Calculated properties

Calculations on the etch step (*O)2SiF2 + COF2(g) → (*O)SiF3 + *OCOF (COF2 breaking the Si-O back bond; once the site has reacted with 1 HF) on α-cristobalite SiO<sub>2</sub>(101) surface with 4.9 single silanols/nm² (1.63 nm² cell) with transition-state theory on HSE06-D3(BJ)//r²SCAN+rVV10 (remark: r2SCAN+rVV10 missed its lab check on barriers) yield a log10 of the forward rate per vacant site (s⁻¹) from the gas at a reactant partial pressure of 1 Torr and 25 °C of -31.2, a log10 of the forward rate per vacant site (s⁻¹) from the gas at a reactant partial pressure of 1 Torr and 250 °C of -17.6, a log10 of the forward rate per vacant site (s⁻¹) from the gas at a reactant partial pressure of 1 Torr and 600 °C of -10.2, a log10 of the rate constant in s⁻¹ for reaction from the adsorbed state at 25 °C of -26.0, a log10 of the rate constant in s⁻¹ for reaction from the adsorbed state at 250 °C of -10.0 and a log10 of the rate constant in s⁻¹ for reaction from the adsorbed state at 600 °C of -1.5.
Calculations on the etch step (*Ge)2(*GeCl)SiCl + HCl(g) → (*Ge)(*GeCl)SiCl2 + *GeH (HCl breaking the Si-Ge back bond) on (2×1)-reconstructed Si<sub>0.5</sub>Ge<sub>0.5</sub>(100) surface with each dimer atom terminated by one chlorine atom (at the Si that starts bonded to Cl at 2.04, Ge at 2.38, Ge at 2.39 and Ge at 2.46 Å, whose 2.38 Å bond breaks, 1.22 nm² cell) with transition-state theory on HSE06-D3(BJ)//r²SCAN+rVV10 (remark: r2SCAN+rVV10 missed its lab check on barriers; one random arrangement of the alloy) yield a log10 of the forward rate per vacant site (s⁻¹) from the gas at a reactant partial pressure of 1 Torr and 25 °C of -23.4, a log10 of the forward rate per vacant site (s⁻¹) from the gas at a reactant partial pressure of 1 Torr and 250 °C of -12.2, a log10 of the forward rate per vacant site (s⁻¹) from the gas at a reactant partial pressure of 1 Torr and 600 °C of -6.1, a log10 of the rate constant in s⁻¹ for reaction from the adsorbed state at 25 °C of -17.3 and a log10 of the rate constant in s⁻¹ for reaction from the adsorbed state at 250 °C of -5.1.
Calculations on the reaction SiHCl3(g) → SiHCl2* + Cl* (dissociative adsorption) at the two atoms of one dimer (bare Si and bare Si) on otherwise Cl-covered Si(001)-2×1 (2.36 nm² cell) with transition-state theory on RPBE//r²SCAN+rVV10 (remark: r2SCAN+rVV10 missed its lab check on barriers) yield a log10 of the rate in s⁻¹ per unoccupied site for gas-phase reactant at 1 Torr crossing the barrier at 400 °C of -4.0, a log10 of the rate in s⁻¹ per unoccupied site for gas-phase reactant at 1 Torr crossing the barrier at 600 °C of -2.8, a log10 of the rate in s⁻¹ per unoccupied site for gas-phase reactant at 1 Torr crossing the barrier at 800 °C of -2.0 and a log10 of the rate in s⁻¹ per unoccupied site for gas-phase reactant at 1 Torr crossing the barrier at 1000 °C of -1.4.
With transition-state theory on HSE06-D3(BJ)//r²SCAN+rVV10, we obtain for the etch step (*N)3Si(NH2) + H2O(g) → (*N)3Si(OH) + NH3(g) (H2O replacing NH2) on NH<sub>2</sub>/NH-terminated β-Si<sub>3</sub>N<sub>4</sub>(10-10) (4.5 NH<sub>2</sub>/nm², 4.5 NH/nm²) (1.32 nm² cell) (remark: r2SCAN+rVV10 missed its lab check on barriers) a log10 of the forward rate per vacant site (s⁻¹) from the gas at a reactant partial pressure of 1 Torr and 25 °C of -11.6, a log10 of the forward rate per vacant site (s⁻¹) from the gas at a reactant partial pressure of 1 Torr and 250 °C of -5.9, a log10 of the forward rate per vacant site (s⁻¹) from the gas at a reactant partial pressure of 1 Torr and 600 °C of -2.8, a log10 of the rate constant in s⁻¹ for reaction from the adsorbed state at 25 °C of -10.2, a log10 of the rate constant in s⁻¹ for reaction from the adsorbed state at 250 °C of -0.8 and a log10 of the rate constant in s⁻¹ for reaction from the adsorbed state at 600 °C of 4.2.